gaseous MoEtCl3, name: trichloro(ethyl)molybdenum / r2SCAN-D4//ωB97X-D3(BJ) (remark: not checked against measurements) / vertical ionization energy 8.19 eV / adiabatic ionization energy (the cation is rearranged) 7.97 eV / vertical electron affinity 1.33 eV / adiabatic electron affinity 2.08 eV / anion vertical detachment energy 2.70 eV
gaseous LaO(OH), name: hydroxooxolanthanum / ωB97M-V//ωB97X-D3(BJ) (remark: not checked against measurements) / vertical ionization energy 8.40 eV / adiabatic ionization energy 8.03 eV / vertical electron affinity 0.56 eV / adiabatic electron affinity 0.54 eV / anion vertical detachment energy 0.67 eV
gaseous Ge(OAc)2, name: bis(acetato)germanium / B2GP-PLYP-D3(BJ)//ωB97X-D3(BJ) (remark: not checked against measurements) / vertical ionization energy 9.36 eV / adiabatic ionization energy 8.64 eV / adiabatic electron affinity (the anion is rearranged) 0.70 eV / anion vertical detachment energy (the anion is rearranged) 1.84 eV
gaseous CClBrI, name: bromochloroiodomethyl radical / B2GP-PLYP-D3(BJ)//ωB97X-D3(BJ) (remark: not checked against measurements) / vertical ionization energy 7.88 eV / vertical electron affinity 0.98 eV / adiabatic electron affinity 2.21 eV / anion vertical detachment energy 3.10 eV